DFT results

Within r2SCAN+rVV10, La4Si4I3 (C2/m) is found to have an avg. Bader vol. (La) of 23.6 Å^3, an avg. Bader vol. (Si) of 24.0 Å^3 and an avg. Bader vol. (I) of 44.7 Å^3.

CuZn2IrO6 (P2_1/c) was studied in r2SCAN+U, where its avg. Bader vol. (Cu) equals 9.9 Å^3, its avg. Bader vol. (Zn) equals 9.1 Å^3, its avg. Bader vol. (Ir) equals 10.6 Å^3 and its avg. Bader vol. (O) equals 11.0 Å^3.